Calculations on the (110) surface of ZrTiGe2Si2 [F222] (6.5 Å film) with PBEsol yield a mean distance to the nearest neighbour of 2.514 Å, a distance between the film's outermost nuclei of 5.857 Å and a shortest distance between two atoms of 2.438 Å.
Calculations on a (100)-oriented surface of B2 Fe2 Y1 [I4/mmm] (5.4 Å film) with PBE yield a work function of 4.06 eV.
With LDA, we obtain for Hf1 Te2 [P3̄m1] (remark: doubtful: it includes the strain energy of another functional's geometry) a formation energy of -0.82 eV/atom.
With PBEsol, we obtain for MgCdZnO3 [P3m1] a volume of 10.7 Å³/atom.